Simulation summary

At the r2SCAN level, a Se dopant on an O site in infinite-layer CaCuO2 (sublattice concentration 1/16) shows a density of electronic states g(E) within roughly 0.4 eV on either side of the Fermi level of 0.196 states/eV per atom.
At the AM05 level, a Bi dopant on an Ir site in honeycomb lithium iridate (sublattice concentration 1/6) (remark: doubtful: it includes the strain energy of another functional's geometry) shows a substitution energy E_sub of -0.49 eV.
At the r2SCAN level, Po2S3O (Pn-3m) shows an E_f of 0.14 eV atom⁻¹.
At the LDA+U level, a SrCaTi2O6(100) slab (I-42m) (film thickness 10.8 Å) shows a calculated direct gap E_g,dir of 2.799 eV.
According to MACE-MPA-0 (machine-learned potential), Hf5Nb3In4 (Cm) (remark: doubtful: it relaxed to a cell whose proportions differ from the given one's by over 8%) has a Hill-averaged shear modulus G_H of 32.86 GPa, a VRH-averaged elastic modulus E of 90.18 GPa, a highest Gamma-point phonon wavenumber of the calculated cell of 164.7 cm-1, an E_mix (ref. Nb2In and Hf2In, both Cmcm) of 0.868 meV/atom, a polycrystalline Poisson's ratio ν (Hill average) of 0.372 and an isotropic aggregate V_P of 3.856 km/s.
According to HSE06, TaWNb2Si4P4 (I4mm) has a calculated energy gap of 0.00 eV.
According to PET-OMAD-S (machine-learned potential), W2Al3Ge (Amm2) has a highest Gamma-point phonon wavenumber of the calculated cell of 347.7 cm-1.
At the PBEsol level, a Ni8Cu(110) slab (I4/mmm) (film thickness 5.2 Å) shows an E_surf of 2.69 J m⁻².
According to r²SCAN+SOC, a Zn dopant on a Ga site in ordered LaIn0.5Ga0.5 (P4/mmm) (sublattice concentration 1/8) has a density of electronic states g(E) within roughly 0.4 eV on either side of the Fermi level of 0.610 states/eV per atom.
At the r²SCAN0 level, a Ba dopant on a Fr site (next to 3 Cl and 3 H) in Fr3HCl2 (P-3m1) (sublattice concentration 1/12) (remark: doubtful: the cell, or its vacuum, may be too small for this result) shows a calculated widest band gap in the vicinity of the Fermi level of 3.029 eV and a calculated E_LUMO − E_HOMO of 0.896 eV.
At the rVV10 level, a freestanding sheet of TaSnSSe3 (Pm) (1 monolayer) shows a density of electronic states g(E) within roughly 0.2 eV on either side of the Fermi level of 0.385 states/eV per atom.
At the r2SCAN level, a neutral Se antisite on the Tl site in Ni2TlSe2 (I4/mmm) (25-site supercell) shows an average displacement of first-nearest-neighbor atoms away from the defect site of -0.020 Å and a greatest distance moved by any host atom of 0.417 Å.